CsIn4Sb5 in Pm
functional: r2SCAN+rVV10
total magnetic moment per atom: 0.00 μB/atom

DyCu31O48 in #146
functional: r2SCAN+U
volume per atom: 9.6 Å3/atom

Co3Si in #194, (30-31) facet
functional: r2SCAN meta-GGA
surface energy σ: 2.02 J/m2

SnSi9 in #82
functional: HSE06 hybrid DFT
calculated band gap E_g: 1.12 eV

Nb15CrMn16 in Fm-3m, no spin
functional: r2SCAN meta-GGA
calculated band gap E_g: 0.00 eV

MgZnSbN3 in #36
functional: r2SCAN+rVV10
volume per atom: 13.1 Å3/atom

KAlTeSe in #15
functional: r2SCAN+rVV10
volume per atom: 31.6 Å3/atom

InSbO4 in P4/m
functional: r2SCAN meta-GGA
volumetric mass density: 5.40 g/cm^3
decomposition energy ΔE_d (compound minus competing phases): 111 meV/atom
cohesive energy E_c: 4.30 eV/atom
experimental value: InSbO4 (tetragonal, P42/mnm): density = 6.89 g/cm³ (calculated from lattice parameters)

GaNb5O12 in P-1
functional: r2SCAN meta-GGA
volumetric mass density: 5.84 g/cm^3
decomposition energy ΔE_d (compound minus competing phases): 30 meV/atom
cohesive energy E_c: 6.53 eV/atom

CuAlF6 in #148, (01-12) facet
functional: HSE06, as a correction to r2SCAN+rVV10
ionization energy I from DFT-HSE06: 13.44 eV

Ti3Ru6AlSi2 in Immm, (110) surface
functional: r2SCAN meta-GGA
surface energy σ: 2.90 J/m2

Gd3RuO7 in #63
functional: r2SCAN+rVV10
bulk modulus: 151 GPa